Simulation summary

Q: What does DFT (r2SCAN) give for Mo substituting for V in VCr3 [P4/mmm] (1 in 8)?
A: The density of electronic states g(E) within roughly 0.4 eV on either side of the Fermi level is 0.569 states/eV per atom.

Q: What does WC give for a neutral O interstitial in Sr2ScTiO6 [C2/m] (30-atom cell)?
A: The density of electronic states g(E) within roughly 0.4 eV on either side of the Fermi level is 0.413 states/eV per atom, the cell spin magnetic moment is 0.002 Bohr magnetons and the maximum atom-resolved spin moment is 0.000 Bohr magnetons.

Task: estimate the DFT-PBEsol result for cubic YScInAl [F-43m].
Answer: density of electronic states g(E) within roughly 0.4 eV on either side of the Fermi level 0.557 states/eV per atom

Task: estimate the r2SCAN+rVV10 result for CsCuAs [P-1].
Answer: density of electronic states g(E) within roughly 0.4 eV on either side of the Fermi level 0.596 states/eV per atom

Task: estimate the TM result for a neutral Hf-site vacancy in hexagonal HfAuAl [P-6m2] (simulation box of 36 atoms) (remark: doubtful).
Answer: density of electronic states g(E) within roughly 0.4 eV on either side of the Fermi level 0.544 states/eV per atom

Q: What does hybrid DFT (HSE06) give for W substituting for Sc in ScZrRuIr [F-43m] (1 in 8)?
A: The density of electronic states g(E) within roughly 0.4 eV on either side of the Fermi level is 0.292 states/eV per atom.

Task: estimate the MS-B86bl result for trigonal HfSnSe2Te2 [P-3m1].
Answer: density of electronic states g(E) within roughly 0.4 eV on either side of the Fermi level 0.169 states/eV per atom

Task: estimate the AM05 result for orthorhombic Ta4ReWMn2 [Pmm2].
Answer: density of electronic states g(E) within roughly 0.4 eV on either side of the Fermi level 0.494 states/eV per atom